Calculated properties

r2SCAN run on Ga₄O₂₀Ti₇ in C2/m finished: negative of the reaction energy with solid Cu = 0.00 eV per Cu atom, relative mass increase Δm/m0 for the first Cu uptake step = 0.0 %
r2SCAN run on C₆F₂NaTa₆ in P-4m2 finished: negative of the reaction energy with solid Cu = 0.00 eV per Cu atom, relative mass increase Δm/m0 for the first Cu uptake step = 0.0 %